r2SCAN-D4//ωB97X-D3(BJ) gives the gas-phase dissociative electron attachment e⁻ + BEtCl → BEt + Cl⁻ (remark: not checked against measurements) a 0 K thermochemical threshold energy of 1.00 eV.
PBE0-D3(BJ)//ωB97X-D3(BJ) gives the gas-phase dissociative electron attachment e⁻ + SiMe2Cl → SiMe2⁻ + Cl (remark: not checked against measurements) a 0 K thermochemical threshold energy of 3.42 eV.